According to DFT (r2SCAN), YZrCo$_{4}$ (F$\bar{4}$3m) has an average Bader volume per Y atom of 13.7 Å3, an average Bader volume per Zr atom of 14.6 Å3 and an average Bader volume per Co atom of 14.8 Å3.

At the DFT (r2SCAN) level, ZnBeS$_{2}$ (Pmc2$_{1}$) shows an average Bader volume per Zn atom of 12.7 Å3, an average Bader volume per Be atom of 2.1 Å3 and an average Bader volume per S atom of 26.4 Å3.